DFT results

At the r2SCAN + transition-state theory with a kT/h prefactor level, a Si DB (Si_3 back-bonded) near SiO2/Si0.75Ge0.25(001), with Si0.75Ge0.25 strained to Si (0.8 Å into the Si0.75Ge0.25 from interface 2, total charge +1, reaction: Si-H → H in one of that atom's back bonds) (remark: one path at one site in one model; the products have a lower arrangement; the same calculation in HSE06 missed its lab check) shows a base-10 logarithm of the reverse rate constant (s⁻¹) including zero-point energy at 125 °C of 10.1 and a base-10 logarithm of the reverse rate constant (s⁻¹) including zero-point energy at 400 °C of 11.5. At the HSE06 + transition-state theory with a kT/h prefactor level, a regular O site near the SiO2/Si(110) interface (0.7 Å into the amorphous SiO2 from interface 1, total charge +1, reaction: H in a bond of the channel → H on the interface's O) (remark: one path at one site in one model; not checked against measurements) shows a base-10 logarithm of the reverse rate constant (s⁻¹) including zero-point energy at 125 °C of -3.6 and a base-10 logarithm of the reverse rate constant (s⁻¹) including zero-point energy at 400 °C of 3.4. At the r2SCAN+rVV10 + transition-state theory with a kT/h prefactor level, an O vacancy near the interface of nitrided SiO2 on the polar faces of 4H-SiC (0.6 Å into the amorphous SiO2 from interface 2, the C face, (000-1), of 4H-SiC against nitrided SiO2, total charge 0, reaction: Si-C + H2 → Si-H + H-C) (remark: one path at one site in one model; may include a change elsewhere in the stack; not checked against measurements) shows a base-10 logarithm of the reverse rate constant (s⁻¹) including zero-point energy at 125 °C of -15.1 and a base-10 logarithm of the reverse rate constant (s⁻¹) including zero-point energy at 400 °C of -3.4. At the r2SCAN + transition-state theory with a kT/h prefactor level, near-interface O vacancy in Al2SiO5/GaN(0001) (2.4 Å into the amorphous Al2SiO5 from interface 1, the Ga face, (0001), of GaN against Al2SiO5, total charge +1, reaction: among the atoms of Si-H-Si, a step that breaks O-Al, O-Si, O-Al and Si-H and forms O-H, Al-O and Si-Si) (remark: one path at one site in one model; a more direct path may be much lower; the products have a lower arrangement; not checked against measurements) shows a base-10 logarithm of the reverse rate constant (s⁻¹) including zero-point energy at 125 °C of -8.4 and a base-10 logarithm of the reverse rate constant (s⁻¹) including zero-point energy at 400 °C of 0.5.